compound & symmetry & system & functional & remark & result \\
\hline
ilmenite-type ZnSnO3 & R-3 & - & DFT (r2SCAN) & - & reciprocal of the direction-averaged inverse hole effective mass 2.662 m₀ \\
ordered Sc0.25Ga0.5Al0.25N & Pm & - & r2SCAN+rVV10 & doubtful & reciprocal of the direction-averaged inverse hole effective mass 0.649 m₀ \\
WAlO4 & C2/m & +2% biaxial strain in the (100) plane & DFT (LDA) & doubtful & reciprocal of the direction-averaged inverse hole effective mass 6.311 m₀ \\
CH4As2O & P-42_1m & at 3 GPa & r2SCAN+rVV10 & - & reciprocal of the direction-averaged inverse hole effective mass 1.321 m₀ \\
Bi2Ba2O5 & P2_1/c & under uniaxial strain of -0.75% in the [010] direction & DFT (PBEsol) & - & reciprocal of the direction-averaged inverse hole effective mass 1.347 m₀; strain energy 0.232 meV per atom; σ_uniaxial (tensile > 0) -0.537 GPa \\
pyrochlore-type Zr2La2O7 & - & - & SCAN & doubtful & reciprocal of the direction-averaged inverse hole effective mass 0.820 m₀ \\
C26H10F4S4 & P2_1/c & at 1.5 GPa & DFT (LDA) & doubtful: the k-points may have missed a band edge, or a crossing of bands & reciprocal of the direction-averaged inverse hole effective mass 4.265 m₀ \\
BaHOBr & P6_3mc & - & DFT (PBEsol) & doubtful: two programs disagree under PBEsol & reciprocal of the direction-averaged inverse hole effective mass 2.947 m₀ \\